RhCo2Ni (No. 25)
functional: GGA-PBE
net moment: 1.21 μB/atom

NbMn (No. 65)
functional: rSCAN
net moment: 1.12 μB/atom

Ti3VO8 (Immm)
functional: WC
net moment: 0.08 μB/atom

MnTe (I-4m2)
functional: GGA-PBE
net moment: 0.00 μB/atom

FePtPdNi (No. 47), -3.6% (010) biaxial strain, out-of-plane dimension fixed
functional: WC
net moment: 1.15 μB/atom

CaFeCO4 (Cccm)
functional: r²SCAN
net moment: 0.00 μB/atom

LiTiV2O6 (Cm), -2.4% biaxial strain in the (100) plane, other dimensions held
functional: GGA-PBEsol
net moment: 0.30 μB/atom

TiV2NbSe8 (No. 35)
functional: LAK
net moment: 0.25 μB/atom

Rb2Co3CrF12 (No. 12)
functional: PBE+U
net moment: 0.06 μB/atom

Ba2TiVO6 (P4/mmm)
functional: GGA-PBEsol
net moment: 0.06 μB/atom

ordered Ca0.5Sr0.5RuO3 (No. 44)
functional: GGA-PBEsol
net moment: 0.34 μB/atom

CoNi3O4 (No. 65)
functional: r2SCAN+rVV10
net moment: 1.12 μB/atom

L11 CoPt, under 12 GPa
functional: GGA-PBE
net moment: 1.07 μB/atom
measured: CoPt (L1_0, P4/mmm) at ambient pressure: saturation moment per atom = 0.95 μB (sample only partially ordered, neutron diffraction)

cubic cobalt(II) oxide (No. 225)
functional: GGA-PBEsol
remark: not the ground state
net moment: 1.46 μB/atom

RbFeAsO4 (Pna21)
functional: PBE+U
net moment: 0.57 μB/atom

Sr4Fe6O13 (No. 42)
functional: PBE+U
net moment: 0.00 μB/atom

V4GeSn3 (P2/m)
functional: r²SCAN
remark: doubtful
net moment: 0.09 μB/atom

MnNbPSb (No. 156), under 2 GPa
functional: AM05
net moment: 0.46 μB/atom

RbFe3F10 (No. 121)
functional: PBE+U
net moment: 0.00 μB/atom

Zr2VRe3 (No. 194)
functional: GGA-PBE
net moment: 0.00 μB/atom

FePtNi6 (Pmm2), -0.5% biaxial strain in the (001) plane
functional: TPSS
net moment: 0.89 μB/atom

CrNiSe2 (No. 164), +1.6% [1-100] uniaxial strain, lateral dimensions fixed
functional: GGA-PBE
net moment: 0.56 μB/atom

Sr2VSnS6 (No. 164)
functional: HSE
net moment: 0.10 μB/atom

Mn2NiZn (No. 123)
functional: GGA-PBEsol
net moment: 1.89 μB/atom

Cs2MoHgF6 (No. 225)
functional: r²SCAN
net moment: 0.20 μB/atom

SrZrFe4 (F-43m)
functional: r²SCAN
net moment: 1.26 μB/atom

BaMnO2S (No. 123)
functional: GGA-PBEsol
net moment: 0.65 μB/atom

Co3ZnF8 (No. 10), -1.5% uniaxial deformation along [010]
functional: GGA-PBE
net moment: 0.75 μB/atom

CaRuO2Se (P4/mmm)
functional: DFT-LDA
remark: doubtful
net moment: 0.00 μB/atom

Fe2Co3Ni3 (P4mm), +4.5% biaxial strain in the (110) plane
functional: GGA-PBEsol
net moment: 1.52 μB/atom

CdMn3Se4 (No. 156)
functional: r²SCAN
net moment: 1.88 μB/atom

Sr3AuVO6 (R-3c)
functional: PBE+U
net moment: 0.00 μB/atom